At the PBEsol level, NaScSe2 (R-3m) (remark: without LO-TO splitting) shows a highest Γ-point phonon frequency of 283 1/cm.

At the PBEsol level, ordered In0.5Al0.5N (No. 166) (+2% biaxial (0001) strain at constant perpendicular cell length) shows a strain energy Es of 13.26 meV/atom and an average in-plane stress (tensile positive) of 9.866 GPa.